DFT results

Calculations on SrSnTeO$_{6}$ (#149) with r2SCAN yield a Θ$_{D}$ (elastic) of 407.0 K. With r2SCAN, we obtain for ytterbium(II) chloride (YbCl$_{2}$) (#58) a Θ$_{D}$ (elastic) of 198.8 K. With BLYP+D3, we obtain for KClF$_{6}$ (#166) a Θ$_{D}$ (elastic) of 337.0 K. Calculations on MgTiAu$_{4}$ (#65) with HSE06 yield a Θ$_{D}$ (elastic) of 250.1 K. Calculations on Y$_{2}$Al$_{3}$ (#63) with r2SCAN yield a Θ$_{D}$ (elastic) of 434.4 K. With r2SCAN, we obtain for Ag2CuSn (P4/mmm) a Θ$_{D}$ (elastic) of 215.4 K. Calculations on Ag6Co (R-3) with PBEsol yield a Θ$_{D}$ (elastic) of 256.6 K. With PBEsol, we obtain for Ag$_{3}$TlGa$_{2}$S$_{6}$ (#82) a Θ$_{D}$ (elastic) of 224.8 K. Calculations on Re2GaC (P-6m2) with PET-OMAD-S (machine-learned potential) yield a Θ$_{D}$ (elastic) of 423.3 K. With r2SCAN, we obtain for ScInPbCl6 (P312) a Θ$_{D}$ (elastic) of 123.5 K. With r2SCAN, we obtain for Lu$_{3}$In$_{5}$ (#65) a Θ$_{D}$ (elastic) of 217.8 K. Calculations on Li$_{2}$CaGeSe$_{4}$ (#121) with PBEsol yield a Θ$_{D}$ (elastic) of 238.7 K. With r2SCAN, we obtain for enargite-type copper selenophosphate a Θ$_{D}$ (elastic) of 292.0 K. With PBEsol, we obtain for Ti$_{15}$Al$_{6}$Bi$_{2}$As (#69) a Θ$_{D}$ (elastic) of 441.8 K. With PET-OMAD-S (machine-learned potential), we obtain for Pt$_{2}$CuZn (#225) a Θ$_{D}$ (elastic) of 215.8 K. Calculations on InPbIO$_{6}$ (#149) with r2SCAN yield a Θ$_{D}$ (elastic) of 319.2 K. With PBEsol, we obtain for Sc$_{2}$GaSb (#63) a Θ$_{D}$ (elastic) of 322.4 K. Calculations on Li$_{2}$Ga$_{2}$SiS$_{6}$ (#9) (at the lattice parameters of Li$_{2}$In$_{2}$SiS$_{6}$) with PBEsol yield a Θ$_{D}$ (elastic) of 314.5 K. Calculations on SrScAgTe$_{3}$ (#63) with MACE-MPA-0+D3(BJ) (machine-learned potential) yield a Θ$_{D}$ (elastic) of 200.2 K. Calculations on Ag$_{7}$Bi$_{3}$ (#12) with PBEsol yield a Θ$_{D}$ (elastic) of 146.5 K. Calculations on Sc$_{2}$TiN$_{3}$ (#65) with PBEsol yield a Θ$_{D}$ (elastic) of 936.1 K. With r2SCAN, we obtain for AuSi (#194) a Θ$_{D}$ (elastic) of 179.9 K. With HSE06, we obtain for Mg$_{3}$Zn$_{4}$Te$_{7}$ (#8) a Θ$_{D}$ (elastic) of 210.3 K. With MACE-MPA-0 (machine-learned potential), we obtain for In$_{2}$Al$_{4}$PSb$_{5}$ (#8) a Θ$_{D}$ (elastic) of 244.9 K.